Simulation summary

Task: estimate the MACE-MPA-0 (machine-learned potential) result for AlZnAgSc in F-43m, cubic.
Answer: v_L (polycrystal) 4.537 km/s, shear sound speed (polycrystalline) 2.178 km/s and Θ_D (elastic) 282.5 K

Task: estimate the DFT-HSE06 result for YAg2In4 in P4/mmm (on the lattice of ScAg2In4).
Answer: DOS within ~0.2 eV of E_F 0.336 states/eV per atom

Task: estimate the PET-MAD-S 1.6 (machine-learned potential) result for ZnK2Cs2P2 in R-3m, rhombohedral.
Answer: atomic volume 38.5 A^3/atom

Task: estimate the DFT-PBEsol result for Ni2Co in I4/mmm, tetragonal.
Answer: compression modulus 236 GPa

Q: What does DFT-PBEsol give for Hg4S2SeTe in I-42m (on the lattice of Cd4S2SeTe) (remark: without LO-TO splitting)?
A: The maximum zone-center phonon frequency (no LO-TO splitting) is 261 cm^-1.

Task: estimate the DFT-HSE06 result for ScGe2SbSe5 in Cm, monoclinic.
Answer: formation energy from the elements -0.65 eV atom⁻¹

Q: What does DFT-PBEsol give for Y2ScInN4 in P4/mmm?
A: The formation energy from the elements is -1.35 eV atom⁻¹.

Q: What does TM give for CaPtCu4 in P-6m2?
A: The atomic volume is 15.1 A^3/atom.

Task: estimate the DFT-PBEsol result for HgCd2SeTe2 in Cm, monoclinic.
Answer: compression modulus 44 GPa

Task: estimate the PET-MAD-S 1.6 (machine-learned potential) result for InB2P2Sb in P3m1, trigonal.
Answer: Voigt–Reuss–Hill shear modulus 57.09 GPa, VRH Young's modulus 141.5 GPa, elastic modulus C11 158.7 GPa, elastic modulus C12 42.87 GPa, elastic modulus C13 48.34 GPa and elastic modulus C33 232.3 GPa

Q: What does DFT-PBEsol give for quaternary Heusler GaCoFeCr (remark: doubtful)?
A: The lowest optical phonon frequency at Γ (imaginary shown as negative) is 200.3 cm^-1.

Task: estimate the EV93 result for Tl2RbKO2 in Cm, monoclinic.
Answer: direction-averaged optical dielectric constant 4.677 and zero-frequency electronic refractive index (directional average) 2.163